| Compound | Symmetry | Case | Functional | Remark | Heat of formation [eV atom⁻¹] |
|---|---|---|---|---|---|
| O₈P₂W | P-3m1, no. 164 | atomically thin sheet, 1 layer | r2SCAN+rVV10 | - | -2.13 |
| AlCrMn₂ | P4/mmm, no. 123 | - | DFT-PBEsol | - | -0.18 |
| C₇Hf₂Nb₂Ta₃ | R-3m, no. 166 | - | DFT-PBEsol | - | -0.78 |
| Ag₂Mg₆Rh | P-3m1, no. 164 | - | vdW-DF | doubtful: it includes the strain energy of another functional's geometry | -0.22 |
| TaSn2S4Se2 | C2/m | sheet, 1 layer | r2SCAN+D3(BJ)-ATM | doubtful: it includes the strain energy of another functional's geometry | -0.63 |
| ordered TaPbSe₀.₂₅S₁.₇₅ | Cm, no. 8 | - | DFT-r2SCAN | - | -1.00 |
| PdSnU | P6₃/mmc, no. 194 | - | DFT-PBEsol | - | -0.38 |
| ZrMo2B4 | Immm | - | DFT-r2SCAN | - | -0.68 |
| LaNi₂PSn | P4/nmm, no. 129 | - | vdW-DF-cx | doubtful: it includes the strain energy of another functional's geometry | -0.76 |
| BCo₅Si₂ | I4/mcm, no. 140 | - | SevenNet-l3i5 (machine-learned potential) | - | -0.44 |
| PbSe₂Sn₂Te | P3m1, no. 156 | - | PET-OMat-S (machine-learned potential) | - | -0.43 |
| BCrW | Immm, no. 71 | - | optB86b-vdW | doubtful: it includes the strain energy of another functional's geometry | -0.31 |